Calculated properties

triclinic Sr<sub>8</sub>Ca<sub>7</sub>CrO<sub>16</sub> [P-1, triclinic]
functional: r²SCAN0
V/N: 15.3 Å³/atom